[WC] Li4Rh2AlGa (P-4m2) (remark: doubtful: it includes the strain energy of another functional's geometry): enthalpy of mixing ΔH_mix from the F4̄3m end members Li₂RhGa and Li₂RhAl = -1.179 meV atom⁻¹